crystal, space group, expt., method, result
B2O3, P2_12_12_1, "B2O3 (phase not stated): refractive index = 1.648 (at 589 nm, in the basal plane), refractive index = 1.615 (at 589 nm, along c)", r2SCAN shifted to the HSE06 gap, index of refraction along a at a wavelength of 589 nm 1.70; refractive index n along [010] at λ = 589 nm 1.70; refractive index n in the crystallographic c direction at λ = 589 nm 1.71
Cu3Au-type Au3Pd, -, -, r2SCAN meta-GGA, real part of the dielectric function at 633 nm -6.3; ε2 at 633 nm 14